Calculated properties

With r2SCAN+rVV10, we obtain for the reaction O-H* + LaCp3 → O-La(C5H5)2* + CpH (LaCp3 = tris(cyclopentadienyl)lanthanum) at a full inhibitor layer of (dimethylamino)trimethylsilane (bound by SiMe3(NMe2) + H* → SiC3H9* + C2H7N; 2.5 per nm²), less one molecule per cell, on amorphous HfO2 with 6.7 OH/nm² (1.19 nm² cell) (remark: one patch of a glass that a learned potential made) a transition-state Bader charge of the reacting La atom of 1.94 e and a transition-state Bader charge of the reacting C atom of -0.26 e.
With rev-vdW-DF2//r2SCAN+rVV10, we obtain for the reaction O-H* + Ir(MeCp)(chd) → O-Ir(MeCp)(chd·H)* (Ir(MeCp)(chd) = (1,3-cyclohexadiene)(methylcyclopentadienyl)iridium) on methylated amorphous SiO2 with 2.8 × 10¹⁴ Si-CH3/cm² and 1.4 × 10¹⁴ OH/cm² (SiOCH model) (1.45 nm² cell) (remark: r2SCAN+rVV10 missed its lab check on barriers; one patch of a glass that a learned potential made; the slab may have a lower form) a barrier height measured from the adsorbed state of 1.32 eV and an apparent barrier (transition state vs. separated reactants) of 0.63 eV.